ordered AgTe0.5Se1.5 (space group Immm) / DFT-r2SCAN / first-neighbor distance r(Ag–Se) 2.80 Å / first-neighbor distance r(Te–Se) 2.84 Å
La3Mg (space group I4/mmm) / DFT-r2SCAN / smallest lanthanum–lanthanum separation d_min 3.59 Å / first-neighbor distance r(La–Mg) 3.59 Å
C18H16BrS8 (space group P-1) / r2SCAN+rVV10 / first-neighbor distance r(C–H) 1.09 Å / smallest carbon–carbon separation d_min 1.34 Å / first-neighbor distance r(C–S) 1.72 Å / first-neighbor distance r(H–Br) 2.47 Å
Ti2V3Fe (space group R-3m) / DFT-r2SCAN / first-neighbor distance r(V–Fe) 2.41 Å / first-neighbor distance r(Ti–V) 2.81 Å
LaFe2SiC (space group Cmcm) / DFT-r2SCAN / first-neighbor distance r(Fe–C) 1.87 Å / first-neighbor distance r(Fe–Si) 2.45 Å / first-neighbor distance r(La–C) 2.69 Å
Hf1 O1 Ti2 (space group Cmmm) / DFT-r2SCAN / first-neighbor distance r(Ti–O) 2.08 Å / first-neighbor distance r(Hf–O) 2.31 Å
Ba4 Ir2 O10 Ti1 (space group Cmc2_1) / DFT-r2SCAN / first-neighbor distance r(Ti–O) 1.79 Å / first-neighbor distance r(Ir–O) 1.95 Å / first-neighbor distance r(Ba–O) 2.61 Å
CsAcHfS4 (space group P21/m) / r2SCAN+rVV10 / first-neighbor distance r(Hf–S) 2.35 Å / first-neighbor distance r(Ac–S) 3.01 Å / first-neighbor distance r(Cs–S) 3.48 Å